Compound, Space group, Case, Functional, Remark, Result
tetragonal Y2FeNi, P4/mmm, -, r2SCAN, -, average DOS within approximately ±0.4 eV of the Fermi level 0.866 states/eV per atom; spin polarization near the Fermi level -28.69 %; ω_max(Γ) of the simulation cell 192.2 cm-1; largest on-site spin moment 2.591 Bohr magnetons
orthorhombic V2Ru2Pt3Au, Fmmm, -, r2SCAN, doubtful: the cell and its end members may not have kept one structure, mixing energy relative to VRuPt2 and VRuAu2 in the P4/mmm structure 31.88 meV/atom
orthorhombic AgAlSeTe, I212121, -, PBEsol+D3, -, volume 26.1 Å³ per atom
trigonal Sn3S2Se4, P-3m1, -, HSE06+D3, -, volume 25.5 Å³ per atom
trigonal TlMgScCl6, P312, -, HSE06, -, elastic modulus C13 11.77 GPa; elastic modulus C33 18.49 GPa; elastic modulus C44 6.41 GPa; Poisson's ratio (Voigt–Reuss–Hill average) 0.311; longitudinal sound velocity vl (polycrystalline) 3.100 km s⁻¹; transverse sound velocity vt of the polycrystalline aggregate 1.622 km s⁻¹
monoclinic Sc2SSeTe, P21/m, -, r2SCAN+D3(BJ), -, ρ 4.291 g/cm³; ⟨dNN⟩ 2.611 Å; lattice parameter a 6.704 Å; cell length b 3.883 Å; cell parameter along the c axis 10.16 Å; lattice parameter β (conventional cell) 105.9 degrees
orthorhombic RuPdAlGa, Pmmm, -, PET-OMAD-S (machine-learned potential), -, ΔHf -0.69 eV/atom
Ca2InSbO6, C2/m, -0.8% biaxial strain in the (100) plane, r2SCAN, -, ε(0) 28.2
hexagonal Ta2Zr2MoP5, P-6m2, -, r2SCAN, -, theoretical Eg 0.00 eV
SnSi7, R3m, "-3% biaxial strain in the (0001) plane, other dimensions held", revM06, -, theoretical lowest direct bandgap 2.444 eV
Cu2CdSnTe4, I-42m, -, r2SCAN, -, volume 30.3 Å³ per atom
Zr3Al, Pmmn, -, AM05, doubtful: it includes the strain energy of another functional's geometry, ΔHf -0.26 eV/atom
rhombohedral BaAu2In, R-3m, -, LDA, -, average DOS within approximately ±0.2 eV of the Fermi level 0.527 states/eV per atom; Fermi-surface average of vF 6.508 10⁵ m/s
YZr2Pt2Rh, I4mm, -, rev-vdW-DF2, doubtful: it includes the strain energy of another functional's geometry, ΔHf -0.99 eV/atom
tetragonal MgLaZn2Ga, I-4m2, -, PBEsol, -, volume 20.3 Å³ per atom
monoclinic SrBi2O4, C2/m, "biaxial ε∥ = +1.5%, (100) plane", r2SCAN+D3(BJ)-ATM, -, energy relative to the unstrained structure 2.199 meV/atom; average in-plane stress (tensile positive) 1.274 GPa